Crystal	Symmetry	System	Method	Remark	Result	observed
tetragonal lead tin tetrafluoride	-	-	GGA-PBE	doubtful: it includes the strain energy of another functional's geometry	formation energy -2.26 eV atom⁻¹	-
ordered Ta0.5Nb0.5Co2	P-6m2	-1.6% biaxial strain in the (0001) plane	GGA-PBE	-	cell parameter a 4.690 Å; unit-cell edge length c 7.827 Å; crystal density 11.35 g/cm^3; mean nearest-neighbour distance 2.479 Å; d_min(Ta–first shell) 2.749 Å; maximum distance from Ta to its first-shell neighbors 2.903 Å	-
Ge3As4	P-43m	-	PBEsol+D3(BJ)	-	cell volume per atom 21.9 Å³/atom	-
MnCoAgGe	F-43m	-	DFT-LDA	-	computed bandgap energy 0.00 eV	-
SnS2 (stannic sulfide)	I4/m	-	RPBE	doubtful: it includes the strain energy of another functional's geometry	formation energy -0.20 eV atom⁻¹	SnS2 (trigonal, P-3m1): formation enthalpy -168 kJ/mol
HfZrS2Se2	-	sheet, +2% biaxial strain in its plane	HSE06@PBE	-	computed direct band gap 1.861 eV	-
InGaAlP3	P6_3mc	-	GGA-PBEsol	-	compression modulus 78 GPa	-
CoH (cobalt monohydride)	Fm-3m	-	GGA-PBE	without LO-TO splitting	maximum zone-center phonon frequency (no LO-TO splitting) 680 cm^-1	-
Li3Co4O4F3	I4/mmm	+1% biaxial strain in the (001) plane	GGA-PBE	-	cell volume per atom 9.3 Å³/atom	-
ordered FeCo2In0.5Al0.5	R-3m	+3.6% biaxial strain in the (0001) plane	DFT-LDA	-	highest spin moment of any atom 2.905 μ_B	-
CuCo2O2S2	Imma	-	vdW-DF-cx	doubtful	electronic density of states near the Fermi level (within about 0.4 eV) 0.568 states/eV per atom	-
GeS	-	sheet, +0.8% uniaxial strain in its plane, at right angles to a shortest lattice vector	DFT-LDA	-	hole eff. mass (directional harmonic avg.) 0.197 m_e	-
VNbO4	Pc	+1.6% biaxial strain in the (001) plane, other dimensions held	GGA-PBEsol	-	electronic density of states near the Fermi level (within about 0.4 eV) 0.390 states/eV per atom; spin polarization ratio near the Fermi energy 72.37 %; highest spin moment of any atom 1.655 μ_B; strain energy E_s 7.499 meV/atom; mean in-plane normal stress in the tension-positive convention 7.174 GPa	-
Cs4TiSe4	P-43m	-	r²SCAN	-	formation energy -1.44 eV atom⁻¹	-
Ta5ZrC3Si3	Cm	-	GGA-PBEsol	-	electronic density of states near the Fermi level (within about 0.4 eV) 0.407 states/eV per atom	-
AlSb (aluminium antimonide)	P4/mmm	-	DFT-LDA	doubtful: it includes the strain energy of another functional's geometry	formation energy 0.18 eV atom⁻¹	AlSb (F-43m): formation enthalpy -50.4 kJ/mol (298 K)
MnCl2 (manganous chloride)	C2/m	+0.75% shear strain between [100] and [010]	rev-vdW-DF2	-	total magnetic moment per atom 0.00 Bohr magnetons per atom	-
NbMoS3Se	P3m1	-	RPBE	-	computed bandgap energy 0.00 eV	-
Sc3SbTe6	R3m	-	r2SCAN+D3(BJ)	-	cell volume per atom 30.6 Å³/atom	-
Ta6PtAl	Pm-3	-	PET-OMAD-S (machine-learned potential)	without LO-TO splitting	maximum zone-center phonon frequency (no LO-TO splitting) 286 cm^-1	-
TaAs (tantalum monoarsenide)	I4_1md	-	DFT-LDA	-	formation energy -0.63 eV atom⁻¹	-
HfVTiO6	P3m1	at 5 GPa	DFT-LDA	-	cell volume per atom 9.1 Å³/atom	-
NaCl-type calcium monoselenide	-	-	GGA-PBE	-	cell volume per atom 26.5 Å³/atom	-
ordered AlTa0.5Nb0.5O4	Cm	-2.4% biaxial strain in the (010) plane	SevenNet-l3i5 (machine-learned potential)	-	strain energy E_s 15.78 meV/atom; mean in-plane normal stress in the tension-positive convention -8.966 GPa	-
2H-Si0.5Ge0.5	-	-	GGA-PBEsol	-	cell volume per atom 21.2 Å³/atom	-
AgMn2InTe4	I-42m	-	PBEsol+U	-	highest spin moment of any atom 4.472 μ_B	-
L12 PdAu3	Pm-3m	-	PET-OMat-S (machine-learned potential)	-	cell volume per atom 17.2 Å³/atom	-
InAl2AsBi2	Cm	-	PET-OMAD-S (machine-learned potential)	-	lowest Γ-point phonon frequency excluding acoustic modes (imaginary reported as negative) 33.71 cm^-1	-
ordered Si0.5Sn0.5	Pm-3m	-	GGA-PBE	-	electronic density of states near the Fermi level (within about 0.2 eV) 0.559 states/eV per atom; average Fermi velocity 13.53 10⁵ m/s; total-energy difference E − E_R-3m 230.5 meV/atom	-
EuPtAlGa2	Imm2	-	r²SCAN	doubtful: it includes the strain energy of another functional's geometry	formation energy -0.84 eV atom⁻¹	-
h-BN	P63/mmc	+1.5% biaxial strain in the (0001) plane, other dimensions held	DFT-LDA	-	strain energy E_s 13.20 meV/atom; mean in-plane normal stress in the tension-positive convention 15.51 GPa	-
In4Ga2P3As3	Cm	-2% uniaxial strain along [001]	PET-OMat-S (machine-learned potential)	-	cell volume per atom 25.8 Å³/atom	-